First-principles data

Formula & Case & Functional & Remark & s-orbital spin population in the atom's PAW sphere [electrons] & p contribution to the atom's net spin in its projector augmented-wave (PAW) sphere [electrons] \\
\hline
amorphous 1:3:6 indium-gallium-zinc oxide & O atom (neighbours Ga at 1.89 Å (which has 3 O), Zn at 1.96 Å (4 O), Zn at 2.10 Å (4 O), In at 2.20 Å (5 O); H at 2.17 Å; 1.71 Å from the defect) at an O vacancy holding one H (charge 0; as H on metal; the missing O was bonded to 1 In, 2 Ga and 1 Zn; nearest metals Zn at 1.7 Å, Ga at 1.9 Å, Ga at 2.3 Å, In at 2.7 Å and Ga at 3.2 Å) & HSE06 on r²SCAN geometries & a learned potential made the glass; it may ionize in a larger cell; this form is never the stable one in HSE06 & 0.010 & 0.062 \\